First-principles data

compound & system & theory & electron effective mass [m_e] \\
\hline
gallium selenide & ultrathin sheet & PBEsol & 0.15 \\